Calculated properties

We ran r2SCAN on a (310)-oriented surface of LiTi4N5 in I4/m, no. 87 (slab: large) and found that its r²SCAN adsorption energy of F is -1.73 eV.